DFT results

[r²SCAN+SOC] trigonal Mn2SrSb2 [P-3m1], +2% (0001) biaxial strain (remark: not the ground state): calculated electronic band gap = 0.00 eV
[DFT (PBEsol)] orthorhombic GeSi2 [Imm2]: volume = 20.8 Å³/atom
[DFT (PBEsol)] AlGeTe2 [R-3m]: bulk modulus B_0 = 59 GPa
[LAK] MgTiNi4 [F-43m], on the lattice of MgHfNi4: electronic density of states near the Fermi level (within about 0.2 eV) = 0.792 states/eV per atom